Simulation summary

(110)-oriented W4Rh5Zn surface (P4/mmm, #123), 7.8-Å-thick slab; HISS (remark: doubtful); density of states within about 0.2 eV of the Fermi energy: 0.637 states/eV per atom
ZnSn4 (Ccce), (001) surface, 9.8 Å film; WC (remark: doubtful); density of states within about 0.2 eV of the Fermi energy: 0.387 states/eV per atom
(110)-oriented Ru3CoNiAl5 surface (P4mm, #99), 6.3-Å-thick slab; PBEsol; density of states within about 0.2 eV of the Fermi energy: 0.902 states/eV per atom
Mg6Ir2Rh (P-3m1), (10-10) surface, 7.8 Å film; vdW-DF2; density of states within about 0.2 eV of the Fermi energy: 0.387 states/eV per atom
CaY4Rh5 (P4/mmm, #123); r²SCAN; density of states within about 0.2 eV of the Fermi energy: 0.419 states/eV per atom
HfNb2Mo (P4/mmm), (110) surface, 6.8 Å film; HSE06; density of states within about 0.2 eV of the Fermi energy: 0.830 states/eV per atom
(10-10)-oriented Sc3RuRh2Ga3 surface (P-62m, #189), 12.6-Å-thick slab; HSE06; density of states within about 0.2 eV of the Fermi energy: 0.425 states/eV per atom
Zr2PdH2 (I4/mmm), (100) surface, 6.3 Å film; HSE06; density of states within about 0.2 eV of the Fermi energy: 0.489 states/eV per atom
ZrVTe4 (P2/m, #10), two-dimensional (2D) nanosheet, number of layers: 1; TM (remark: doubtful); density of states within about 0.2 eV of the Fermi energy: 0.442 states/eV per atom; spin polarization near EF: 55.51 %
(110)-oriented Ti2InAl surface (P4/mmm, #123), 4.1-Å-thick slab; r²SCAN; density of states within about 0.2 eV of the Fermi energy: 2.049 states/eV per atom
(110)-oriented Mg4Pd5Au surface (P4/mmm, #123), 9.1-Å-thick slab; PBEsol (remark: doubtful); density of states within about 0.2 eV of the Fermi energy: 0.356 states/eV per atom
Pd2AuIn2, (100)-oriented film, ~11 Å thick, indexed on the ordered crystal's axes, outermost In replaced by Cu; r²SCAN; density of states within about 0.2 eV of the Fermi energy: 0.344 states/eV per atom
Ca2Mg4Zn, (0001)-oriented film, ~15 Å thick, indexed on the ordered crystal's axes, outermost Mg replaced by Ag; MS0 (remark: doubtful); density of states within about 0.2 eV of the Fermi energy: 0.594 states/eV per atom
(110)-oriented Ca4YIn5 surface (P4/mmm, #123), 8.0-Å-thick slab; HSE06 (remark: doubtful); density of states within about 0.2 eV of the Fermi energy: 0.616 states/eV per atom
Ag2In2Sn (P4/mbm, #127); optB86b-vdW (remark: doubtful); density of states within about 0.2 eV of the Fermi energy: 0.457 states/eV per atom
Sr2Pt2InSn3 (Cm); r2SCAN+SOC; density of states within about 0.2 eV of the Fermi energy: 0.367 states/eV per atom
ZrNbTe4 (C2/m, #12), two-dimensional (2D) nanosheet, number of layers: 2; r²SCAN; density of states within about 0.2 eV of the Fermi energy: 0.545 states/eV per atom
SrYAu2Zn2 (P-3m1); HSE06; density of states within about 0.2 eV of the Fermi energy: 0.540 states/eV per atom
(010)-oriented Zr5In surface (Cmmm, #65), 6.8-Å-thick slab; PBEsol; density of states within about 0.2 eV of the Fermi energy: 1.762 states/eV per atom
CuS2 (copper disulfide) (R-3m, #166); PBEsol; density of states within about 0.2 eV of the Fermi energy: 0.407 states/eV per atom; avg. Fermi velocity vF: 6.377 10⁵ m/s
BaZnAl2 (R-3m, #166); AM05; density of states within about 0.2 eV of the Fermi energy: 0.596 states/eV per atom; avg. Fermi velocity vF: 4.936 10⁵ m/s
La2PtCuGe4 (Amm2), (010) surface, 8.7 Å film; N12; density of states within about 0.2 eV of the Fermi energy: 0.529 states/eV per atom
(10-10)-oriented Y3Pt2AgIn3 surface (P-62m, #189), 20.0-Å-thick slab; r2SCAN+rVV10+SOC (remark: doubtful); density of states within about 0.2 eV of the Fermi energy: 0.503 states/eV per atom
(110)-oriented Sc2RuCo surface (P4/mmm, #123), 8.8-Å-thick slab; HSE06; density of states within about 0.2 eV of the Fermi energy: 0.670 states/eV per atom